Calculated properties

1. Ni2InAlO5 [Pmma]: r2SCAN+U calculated E_gap 2.00 eV
2. Y2Mn3Se3Br6 [R3c]: r2SCAN calculated E_gap 1.42 eV
3. BaRuI6 [P-1]: r2SCAN calculated E_gap 0.42 eV
4. NiFeHTeO6 [Pc]: r2SCAN+U calculated E_gap 2.20 eV
5. Mg3ScN3 [P1]: r2SCAN calculated E_gap 1.39 eV
6. ZnSeF6 [P-31c]: r2SCAN+rVV10 calculated E_gap 5.42 eV
7. KCo2Te2 [Cmmm]: r2SCAN calculated E_gap 0.50 eV
8. AgZn5C3 [P3]: r2SCAN calculated E_gap 0.00 eV
9. GeSi2Te5 [P21/c]: r2SCAN+rVV10 calculated E_gap 1.00 eV
10. CoNbF6 [P21/c]: r2SCAN+U calculated E_gap 0.77 eV
11. Ti14W6N21 [P-31m], no spin: r2SCAN calculated E_gap 0.00 eV
12. Na10CaIn8TiS20 [P2/m], start: r²SCAN: GW (G₀W₀@r2SCAN) calculated E_gap 2.05 eV